Crystal	Case	Theory	Remark	Formation energy (against SiH4(g) and H2(g)) [eV]	Change in adsorption energy from the clean surface (positive if weaker) [eV]
SiH$_{3}$SiH$_{2}$* on Si-terminated C54-TiSi$_{2}$(111) precovered with 8.8 Si*/nm²	supercell area of 1.36 nm²	r2SCAN+rVV10//rev-vdW-DF2	the same calculation in rev-vdW-DF2 missed its lab check on clean surfaces	-0.71	-0.18